Q: What does r²SCAN+D3(BJ) give for melilite-type Ba2MgGe2O7 (remark: doubtful: it includes the strain energy of another functional's geometry)?
A: The energy of formation is -2.64 eV/atom.

Q: What does r²SCAN give for a lanthanum ytterbium oxide perovskite(100) slab (12.0 Å slab)?
A: The work function is 4.74 eV.

Task: estimate the r²SCAN result for V_Cr^× in hexagonal Nb2Cr3Si [No. 194] (periodic cell with 36 atoms).
Answer: mean outward shift of the defect site's first shell of neighbours -0.043 Å and largest shift of a host atom 0.073 Å

Task: estimate the r²SCAN+SOC result for a hexagonal NbV2(10-10) slab [No. 194] (13.1 Å slab).
Answer: density of states within about 0.2 eV of the Fermi level 1.012 states/eV per atom

Q: What does PBEsol give for Ag_Rb^× in monoclinic RbAg3Se2 [No. 12] (pure-element reservoirs, 36-atom supercell)?
A: The defect formation energy is 2.93 eV.

Task: estimate the r²SCAN+D3(BJ) result for a 2D sheet of monoclinic WMo4S4Se6 [No. 8] (N = 2 layers).
Answer: hole mass (harmonic mean over directions) 1.211 m_e

Task: estimate the r²SCAN result for a neutral Ga-on-Zn antisite in BaZnGa [Pnma] (24-atom cell).
Answer: mean outward shift of the defect site's first shell of neighbours -0.031 Å and largest shift of a host atom 0.096 Å

Task: estimate the PBEsol result for monoclinic SrZn2F6 [No. 12].
Answer: energy of formation -2.83 eV/atom

Task: estimate the LDA result for V_As^× (site 4 of 4) in trigonal In5AlP2As4 [No. 156] (periodic cell with 48 atoms) (remark: doubtful).
Answer: net spin moment of the cell 0.434 μB and largest spin moment on one atom 0.039 μB

Q: What does r²SCAN give for a rhombohedral MgSc2Au4In(11-20) slab [No. 166] (11.7 Å slab)?
A: The density of states within about 0.2 eV of the Fermi level is 0.507 states/eV per atom.

Q: What does rev-vdW-DF2 give for a tetragonal MgSnBi2(110) slab [No. 122] (14.2 Å slab)?
A: The calculated band gap is 0.16 eV.

Task: estimate the r²SCAN result for a neutral O vacancy (next to 1 Cu and 3 Ga) in CuGa5O8 [F-43m] (28-atom cell).
Answer: density of states within about 0.4 eV of the Fermi level 0.201 states/eV per atom, net spin moment of the cell 0.000 μB and largest spin moment on one atom 0.000 μB

Q: What does HSE06 give for H_i^× in orthorhombic Hf5Sb3 [No. 69] (32-atom cell, Hf-rich growth conditions) (remark: doubtful: it includes the strain energy of another functional's geometry)?
A: The defect formation energy is -0.68 eV.

Q: What does PBEsol give for rhombohedral LiFeHf2O6 [No. 146]?
A: The net moment is 0.50 μB/atom.

Q: What does PBEsol give for a neutral Al vacancy (next to 2 As and 2 P) in Ga2AlP2As [Pmm2] (24-atom cell, from the pure elements)?
A: The defect formation energy is 4.11 eV.

Q: What does HSE06 give for V_In^× in tetragonal In2Al3Sb5 [No. 119] (periodic cell with 30 atoms)?
A: The calculated widest gap near the Fermi level is 1.060 eV and the calculated gap between filled and empty levels is 0.000 eV.

Q: What does r²SCAN give for hexagonal Sr3Pt [No. 182]?
A: The lattice constant a is 7.429 Å, the lattice constant c is 7.110 Å, the density is 4.475 g/cm³, the mean distance to the nearest neighbour is 3.014 Å and the mean distance from Pt to its 6 nearest neighbours is 3.014 Å.

Q: What does PET-OMat-S (machine-learned potential) give for a neutral Rb interstitial in Rb2CaCl2I2 [I4/mmm] (35-atom cell, from the pure elements)?
A: The defect formation energy is 0.15 eV.

Task: estimate the HISS result for a (0001) film of Au3Sb2 (about 8 Å thick, with Pt for the outermost Au).
Answer: work function 4.70 eV

Q: What does r²SCAN give for orthorhombic Ta4TiWMo10 [No. 65]?
A: The density of states within about 0.4 eV of the Fermi level is 0.579 states/eV per atom and the energy of mixing from Ta2TiMo5 and Ta2WMo5 in the I4/mmm structure is -5.938 meV/atom.

Task: estimate the r²SCAN result for the (11-20) surface of Ba2Pt [R-3m] (6.8 Å film).
Answer: density of states within about 0.2 eV of the Fermi level 0.608 states/eV per atom

Task: estimate the PBEsol result for Ta_Zr (site 2 of 2) in trigonal HfZr2TiN4 [No. 156] (substituted fraction x = 1/8).
Answer: density of states within about 0.4 eV of the Fermi level 0.300 states/eV per atom

Task: estimate the HSE06 result for Cd substituting for Ag in Mg13Ag2 [P-1] (1 in 6) (remark: doubtful: the k-mesh, or the interpolation on it, may be too coarse).
Answer: substitution energy 0.25 eV

Q: What does r²SCAN give for a monoclinic Hg5S3Se2(100) slab [No. 5] (18.9 Å slab)?
A: The electron affinity is 5.33 eV.

Q: What does rigid-ion Morse (force field) give for a tetragonal zirconium germanate(110) slab [No. 141] (7.1 Å slab)?
A: The surface energy is 1.94 J/m2.

Q: What does r²SCAN+D3(BJ) give for Ta_Sn^× (site 2 of 2) in trigonal Ta2Sn3Se10 [No. 164] (pure-element reservoirs, 45-atom supercell)?
A: The defect formation energy is -1.16 eV.

Task: estimate the r²SCAN+rVV10 result for Ti2Ni2Ga [P4/mbm].
Answer: density of states within about 0.2 eV of the Fermi level 0.530 states/eV per atom

Q: What does HSE06 give for Ca_i^× in orthorhombic LiCaSb [No. 62] (pure-element reservoirs, 24-atom supercell) (remark: doubtful: it includes the strain energy of another functional's geometry)?
A: The defect formation energy is 3.59 eV.

Q: What does HSE06 give for Sn_Nb in cubic NbRh3 [No. 221] (Sn doping level: 25%)?
A: The density of states within about 0.4 eV of the Fermi level is 0.429 states/eV per atom.

Task: estimate the r²SCAN+rVV10 result for a neutral Br interstitial in VBr2 [P-3m1] (27-atom cell, V-rich) (remark: not the ground state).
Answer: defect formation energy 4.30 eV

Q: What does PBEsol give for a monoclinic Y2LuScO6(001) slab [No. 14] (8.6 Å slab)?
A: The electron affinity is 2.53 eV.

Task: estimate the r²SCAN0 result for Ge8S3Te5 [Cm].
Answer: calculated widest gap near the Fermi level 1.687 eV and calculated gap between filled and empty levels 1.687 eV